Computed values

compound & symmetry & functional & total magnetic moment per atom [Bohr magnetons per atom] \\
\hline
CmAs & Fm-3m & optB86b-vdW+SOC & 3.27 \\